Q: What does DFT-HSE06 give for the (100) facet of bismuth tantalate (BiTaO4) (Pnc2, #30) (top layer half a layer of Bi, then O, from the bulk band edges)?
A: The electron affinity is 1.19 eV.

Task: estimate the DFT-HSE06 result for the (010) surface of Ba4Mn3O10 (Cmce) (ending in BaO over Mn, from the bulk band edges).
Answer: electron affinity 0.97 eV

Q: What does r²SCAN+rVV10 give for the (100) surface of Sr5In2P6 (Pbam) (ending in P over Sr, from the bulk band edges)?
A: The electron affinity is 2.99 eV.

Task: estimate the DFT-r2SCAN result for the (001) facet of Cu2CoSiS4 (I-42m, #121) (top layer half a layer of Cu, then 2 S, from the bulk band edges).
Answer: electron affinity 4.27 eV

Q: What does r²SCAN+rVV10 give for the (010) facet of Ba2GeS4 (Pnma, #62) (top layer S, then Ba2GeS2, from the bulk band edges)?
A: The electron affinity is 3.20 eV.

Task: estimate the DFT-HSE06 result for the (101) surface of scheelite-type ScVO4 (I41/a) (ending in ScO over O, from the bulk band edges).
Answer: electron affinity 3.52 eV

Task: estimate the DFT-HSE06 result for the (111) surface of vacancy-ordered double perovskite Rb2PdBr6 (Fm-3m) (ending in RbBr3 over Pd, from the bulk band edges).
Answer: electron affinity 5.50 eV

Task: estimate the DFT-HSE06 result for the (110) facet of Tl5Te2Cl (I4/mcm, #140) (top layer half a layer of Tl4Te2, then 2 Tl, from the bulk band edges).
Answer: electron affinity 3.91 eV

Task: estimate the DFT-HSE06 result for the (100) surface of Ca5Al6O14 (Cmc21) (ending in 2 O over CaAl, from the bulk band edges).
Answer: electron affinity 0.23 eV

Q: What does DFT-HSE06 give for the (100) facet of Ca2FeGaO5 (Pnma, #62) (top layer 2 O, then O, from the bulk band edges)?
A: The electron affinity is 2.90 eV.

Task: estimate the DFT-HSE06 result for the (001) facet of jimboite (manganese orthoborate) (top layer Mn, then 2 O, from the bulk band edges).
Answer: electron affinity 1.16 eV

Task: estimate the DFT-r2SCAN result for the (11-20) surface of Mg2InSbO6 (R3) (ending in O over O and O, from the bulk band edges).
Answer: electron affinity 4.89 eV